First-principles data

ordered W<sub>0.5</sub>Mo<sub>0.5</sub>SSe<sub>0.5</sub>Te<sub>0.5</sub> in P3m1, v<sub>Mo</sub><sup>0</sup> center (next to 6 Te), 36-atom host supercell, chemical potentials taken from the elemental phases / r2SCAN (remark: doubtful: it includes the strain energy of another functional's geometry) / defect formation energy: 2.49 eV
Bi<sub>3</sub>AsSe<sub>2</sub> in C2/c / PET-OMat-S (machine-learned potential) (remark: doubtful: it relaxed to a cell whose proportions differ from the given one's by over 8%; without LO-TO splitting) / top zone-centre optical mode: 147 cm⁻¹
Al3B2P5 in R3m, neutral B interstitial, 30-atom cell / HSE06 / theoretical occupied-unoccupied gap: 0.000 eV
ordered Sc<sub>2</sub>Sn<sub>0.5</sub>Ge<sub>0.5</sub>O<sub>2</sub> in Cmmm / PBEsol / R at 589 nm: 23.60 % / index of refraction at 589 nm: 2.070 / extinction coefficient κ (λ = 589 nm): 1.189 / index of refraction at 193 nm: 1.387 / extinction coefficient κ (λ = 193 nm): 1.195
ordered Mg<sub>0.75</sub>Zn<sub>0.25</sub>O in Cm, Li<sub>Mg</sub> center (site 1 of 3), sublattice concentration 1/12 / LDA / total spin moment m<sub>s</sub> of the cell: 0.960 μ_B / maximum local spin moment: 0.154 μ_B
La<sub>2</sub>Pd<sub>2</sub>In in P4/mbm, Pt<sub>Pd</sub> center, sublattice concentration 1/12 / LDA (remark: doubtful: it includes the strain energy of another functional's geometry) / substitutional energy: -0.58 eV
CoPt<sub>2</sub>Cu in I4/mmm / PET-OMat-S (machine-learned potential) / stiffness matrix element C44: 98.52 GPa / Poisson's ratio from the Hill-averaged bulk and shear moduli: 0.321 / longitudinal wave speed c<sub>L</sub> in a polycrystal: 4.321 km s⁻¹ / isotropic aggregate V<sub>S</sub>: 2.220 km s⁻¹ / Debye temperature from elastic constants: 309.6 K
PuPt2 in Fd-3m, Co substituting for Pt, 1 in 16 / PET-OMat-S (machine-learned potential) / substitutional energy: 0.97 eV
Nb<sub>3</sub>Ru in Fm-3m, C<sub>i</sub><sup>0</sup> center, 32-atom host supercell, chemical potentials taken from the elemental phases / MS0 (remark: doubtful: it includes the strain energy of another functional's geometry) / defect formation energy: 0.80 eV
LiSrZnF<sub>6</sub> in P312, (11-20) surface plane, 5.1 Å thin film / HSE12s / workfunction: 10.04 eV
UGe3 in Pm-3m, (111) surface, 4.8 Å film / r2SCAN / workfunction: 3.95 eV
Co<sub>2</sub>Ga<sub>2</sub>Sn in P-3m1, (0001) surface plane, 9.7 Å thin film / r2SCAN / mean nearest-neighbour (NN) spacing: 2.442 angstrom / film thickness (nucleus to nucleus): 8.305 angstrom / shortest interatomic distance: 2.373 angstrom
Hf<sub>6</sub>Ta<sub>2</sub>Si<sub>2</sub>GeC in C2 / r2SCAN / theoretical density: 12.77 g/cm^3 / mean nearest-neighbour (NN) spacing: 2.624 angstrom / lattice parameter along the a axis: 5.121 angstrom / b-axis length: 9.022 angstrom / unit-cell parameter c: 8.856 angstrom / conventional unit-cell parameter β: 90.35 degrees
ZrTi2N in Cmmm, neutral Zr vacancy, 36-atom cell, from the pure elements / MACE-MPA-0 (machine-learned potential) / defect formation energy: 3.46 eV
Sc5ZrRh6 in C2/m, Pd substituting for Rh (next to 6 Sc and 2 Zr), 1 in 18 / r2SCAN / DOS within ~0.4 eV of E<sub>F</sub>: 0.518 states/eV per atom
LiAlSiGeO<sub>6</sub> in P2 / PBEsol / hole effective mass (harmonic mean over directions): 2.447 mₑ / highest zone-center phonon frequency of the computed cell: 1089 cm⁻¹
ordered GaAs<sub>0.5</sub>Sb<sub>0.5</sub> in Pmn2<sub>1</sub>, Al<sub>Ga</sub> center (site 3 of 4), sublattice concentration 1/16 / r2SCANh+SOC / theoretical widest band gap in the vicinity of the Fermi level: 0.763 eV / theoretical occupied-unoccupied gap: 0.763 eV; vs observed: undoped GaAs0.5Sb0.5 (alloy, F-43m): band gap 0.81 eV
Fr<sub>2</sub>NiCl<sub>6</sub> in Fm-3m / HSE06 / theoretical smallest direct gap: 2.154 eV
Ti<sub>3</sub>Ir<sub>2</sub>In<sub>3</sub> in P-62m, (10-10) surface plane, 19.0 Å thin film / BEEF-vdW / DOS within ~0.2 eV of E<sub>F</sub>: 0.584 states/eV per atom
Sr2AgBi in Fm-3m, (110) surface, 14.0 Å film / PBEsol+D3(BJ) / surface energy per unit area: 0.98 J/m2
InSbS<sub>3</sub> in C2/m / HISS / m<sub>e</sub>*: 0.43 mₑ
In6NP3As2 in Cm, neutral N-on-P antisite (site 2 of 3), 36-atom cell, from the pure elements / PBEsol / defect formation energy: 1.21 eV
Y<sub>2</sub>Pd<sub>4</sub>CuGa<sub>3</sub> in P-4m2, Cu<sub>Ga</sub><sup>0</sup> center (5-fold site), 40-atom host supercell, chemical potentials taken from the elemental phases / rev-vdW-DF2 (remark: doubtful: it includes the strain energy of another functional's geometry) / defect formation energy: 1.09 eV
Au<sub>3</sub>Al<sub>2</sub> in R-3m / OFR2 / DOS within ~0.2 eV of E<sub>F</sub>: 0.322 states/eV per atom
Ir<sub>3</sub>B<sub>2</sub> in Fdd2, v<sub>Ir</sub><sup>0</sup> center (site 1 of 2), supercell of 30 atoms / r2SCAN / average outward displacement of the defect's nearest neighbors: -0.025 angstrom / largest displacement of a host atom: 0.099 angstrom
ScZrPSe in R3m, neutral Se vacancy, 52-atom cell, from the pure elements / LDA (remark: doubtful: it includes the strain energy of another functional's geometry) / defect formation energy: 4.32 eV
Ba<sub>2</sub>Pd<sub>4</sub>AuGe<sub>3</sub> in P-4m2, v<sub>Ge</sub><sup>0</sup> center (4-fold site), 30-atom host supercell, chemical potentials taken from the elemental phases / HSE06 (remark: doubtful: it includes the strain energy of another functional's geometry) / defect formation energy: 0.17 eV
SrLaRh2N2 in P-4m2, neutral N interstitial, 24-atom cell / HSE06 / DOS within ~0.4 eV of E<sub>F</sub>: 0.343 states/eV per atom
Y5Ir2 in C2/c, (001) surface, 7.1 Å film / LDA / workfunction: 2.73 eV
RbBa2TaO5 in Immm, (100) surface, 8.1 Å film / PBEsol / theoretical band-gap energy: 2.50 eV
BaSi2-type BaGe<sub>2</sub>, Sn<sub>Ge</sub> center (site 3 of 3), sublattice concentration 1/32 / HSE06 / theoretical widest band gap in the vicinity of the Fermi level: 0.954 eV / theoretical occupied-unoccupied gap: 0.954 eV; vs observed: undoped BaGe2 (orthorhombic, Pnma): band gap 1.0 eV
cubic Nb<sub>3</sub>Sn, Li<sub>Nb</sub> center, sublattice concentration 1/24 / r2SCAN+SOC (remark: doubtful: it includes the strain energy of another functional's geometry) / substitutional energy: 0.52 eV